Simulation summary

At the rev-vdW-DF2 level, SiH3OH(ads) on Mo(110) (remark: this method missed its lab check on binding energies; some starts fell apart, so it may be short-lived) shows an adsorption Gibbs free energy ΔG_ads(T, p) at T = 200 °C and p = 10 Pa, harmonic approximation of -1.36 eV, an adsorption Gibbs free energy ΔG_ads(T, p) at T = 300 °C and p = 10 Pa, harmonic approximation of -1.10 eV and an adsorption Gibbs free energy ΔG_ads(T, p) at T = 400 °C and p = 10 Pa, harmonic approximation of -0.84 eV.
According to ωB97M(2)//PBE0-D3(BJ), the gas-phase reaction CH3C(CH3)C(CH3)CH3 → CH3C(CH3)CCH3 + CH3 (remark: not checked against measurements) has a ΔH_rxn at 298 K of 409.7 kJ/mol.
At the BEEF-vdW on rev-vdW-DF2 geometries level, an ordered monolayer of the thiol C8H18S (R-SH → RS* + ½ H2, R = octyl) on clean Ru(0001) (4.54 molecules per nm², 2 per cell) (remark: this kind of calculation missed its lab check; such changes were mostly too negative) shows a change in work function after coating (Δφ) of -1.45 eV.
At the optB88-vdW//r2SCAN+rVV10 level, the reaction SiHCl3 → SiHCl2* + Cl* (opening one of the surface's Si-Ge bonds) on chlorine-passivated Si0.5Ge0.5(100)-(2×1) surface with a single Cl on every dimer atom (1.22 nm² cell) (remark: not checked against measurements; one random arrangement of the alloy) shows an adsorbed-product state energy with respect to the isolated reactants of 1.06 eV.
According to RPBE + transition-state theory with r2SCAN vibrations, Pd_Al-V_Al pair in Al3Pd2 (space group No. 164) (remark: the same calculation in r2SCAN missed its lab check on diffusion in compounds; its lowest form is 2 × Al vacancy plus Pd interstitial; a lower path may exist) has a log10 D_d ∥ c (defect diffusivity in cm²/s, T = 300 °C) of -10.9.
At the r2SCAN meta-GGA level, interstitial F diffusion in Si2Ti (space group No. 70) (at the highest saddle for diffusion in three dimensions, F next to 1 Si and 1 Ti) shows a d_min(F-Si) of 1.73 Å, a d_min(F-Ti) of 1.98 Å, a distance between the F atom and the closest Si site of the perfect lattice of 1.23 Å and a F hop length of 1.74 Å.
According to PBEsol on r2SCAN+rVV10 geometries, a proton bound to O at the 180° domain wall on (100) in tetragonal BaTiO3 (with a and b clamped to SrTiO3, charge +1, defect at (0.5, 0, 0.5) of the non-polar parent's cell, one defect per 65 Å² of wall) (remark: not checked against measurements; uncorrected for its images' field, which can attract the wall) has a defect–wall interaction energy, with attraction counted as positive of 0.013 eV and an absolute difference in defect energy between the two domains of 0.000 eV.
According to HSE06 hybrid DFT, a B(C)-P(Si) pair in 3C-CSi (in its lowest form at each charge) (remark: not checked against measurements) has a P_min (q = 0), lowest principal value of the elastic dipole tensor P_ij (P > 0 for expansion) of 3.3 eV, a second-largest principal component of the elastic dipole tensor for charge state 0 (positive if the defect expands the lattice) of 3.3 eV and a highest principal component of the elastic dipole tensor, P_max (charge state 0, positive for expansion of the host) of 3.6 eV.
At the r2SCAN meta-GGA level, a Zn atom (bonded to 4 O; 3.97 Å from the defect) at an O vacancy (charge 0; the missing O was bonded to 3 Ga; nearest metals Ga at 1.7 Å, Ga at 1.9 Å, Ga at 2.4 Å, Ga at 2.8 Å and Zn at 3.3 Å) in InGaZnO4 quenched into the amorphous state at 3 K ps⁻¹ (remark: such values missed their lab check; a learned potential made the glass) shows a nuclear quadrupole coupling constant C_Q of ⁶⁷Zn of 31.5 MHz and an asymmetry parameter η of the electric field gradient tensor of 0.64.
At the ωB97M-V//ωB97X-D3(BJ) level, the gas-phase dissociative ionization e⁻ + Mg(NEtMe)(OH) → Mg(NEtMe)⁺ (rearranged) + OH + 2 e⁻ (remark: not checked against measurements) shows a thermochemical threshold at 0 K of 11.28 eV.
According to DFT (PBEsol), the band of the bend of OH bonded to Si (the lower in wavenumber of 2 such; one mode per cell) at the reacting site after the step O-SiH3* + H2O → O-SiH2(OH)* + H2 (earlier: SiH3(NiPr2) binds at O-H and loses NiPr2 as HNiPr2) on α-cristobalite SiO2(101) with 4.9 single silanols per nm² (1.6 nm² cell) (remark: not checked against measurements; the product may have lower forms; rough, from few k-points) has a total in-plane IR intensity per cell (both components added) of 88 km/mol.
At the r2SCAN meta-GGA level, Ge(Al) in AlN (remark: this charge state isn't settled) shows a net atomic charge of Ge from Bader analysis, defect charge state +1 of 2.06 e and a net atomic charge of Ge from Bader analysis, defect charge state -1 of 0.99 e.
According to r2SCAN with HSE06 band edges, Pd(Ge) in Ge (remark: a further charge may be stable; a charge may not be stable; this method missed its lab check) has a lower end of the stable charge-state range of -2 e.
According to transition-state theory with Eckart tunneling on PBE0-D3(BJ)//ωB97X-D3(BJ), the gas-phase abstraction Rh(cod)Cp + H → Rh(cyclo[CH2CH2CHCHCH2CHCHCH])Cp + H2 (cod: 1,5-cyclooctadiene) (remark: not checked against measurements) has a log10(k_∞/cm³ molecule⁻¹ s⁻¹) at 100 °C of -11.1, a log10(k_∞/cm³ molecule⁻¹ s⁻¹) at 200 °C of -11.0, a log10(k_∞/cm³ molecule⁻¹ s⁻¹) at 300 °C of -10.9 and a log10(k_∞/cm³ molecule⁻¹ s⁻¹) at 400 °C of -10.8.
According to B3LYP-D4/C-PCM, the second transition state in the aqueous cleavage of the Si-N bond of Si(OSiH3)2(NH2)-NHSiH3 (a cluster model of silicon oxynitride) by HF2⁻ (3 further explicit waters, etchant at 1 mol/L, associative path; at this point: Si-F forms) has a d(Si–N) for the bond to the leaving group of 1.745 Å, an imaginary frequency magnitude of 101 cm^-1, a Si-F distance (forming bond) of 2.494 Å and an angle of the bond being formed to the leaving-group bond of 171 degrees.
According to r2SCAN+rVV10, initially bare anatase TiO2(101), after replacing 2.6 O per nm² by 2 Br each (1.16 nm² cell) has an energy of the highest occupied electronic state in the slab's upper half, with the vacuum level at zero of -7.33 eV and a conduction band minimum of the slab's upper half relative to vacuum of -5.82 eV.